Task: estimate the LDA result for the (100) surface of IrSbS [Pmn21] (5.8 Å film).
Answer: WF 5.1 eV

Task: estimate the PBE result for an Al₂AgNi(112̄0) slab [R3̄m] (8.4 Å slab).
Answer: WF 4.3 eV

Task: estimate the r²SCAN result for a NbTaC₂(110) slab [P4/mmm] (4.4 Å slab).
Answer: WF 3.3 eV

Task: estimate the r²SCAN result for a 1H-AlCaSi(112̄0) slab [P6̄m2] (10.5 Å slab).
Answer: WF 4.2 eV

Q: What does r²SCAN give for a RhRu₂(001) slab [Cmcm] (8.5 Å slab)?
A: The WF is 5.1 eV.

Q: What does LDA give for an AlSc₃(111) slab [Pm3̄m] (10.1 Å slab)?
A: The WF is 3.9 eV.

Q: What does LDA give for a (112̄0)-oriented surface of millerite (nickel monosulfide) [R3m] (14.1 Å slab)?
A: The WF is 5.2 eV.

Task: estimate the LDA result for a sheet of MnNiSe2 [R3m] (1 layer) (remark: doubtful).
Answer: WF 4.5 eV

Task: estimate the r²SCAN result for the (010) surface of PtPdGeSi [P21/m] (3.6 Å film).
Answer: WF 4.9 eV

Task: estimate the PBE result for a rock-salt hafnium mononitride(110) slab (9.5 Å slab).
Answer: WF 3.4 eV
In the lab, HfN (Fm-3m) shows a work function of 3.7 eV.

Task: estimate the PBEsol result for the (0001) surface of Co3Ru [P63/mmc] (6.0 Å film).
Answer: WF 5.1 eV

Task: estimate the PW91 result for a (110) film of aluminium (thickness ≈ 7 Å).
Answer: WF 4.0 eV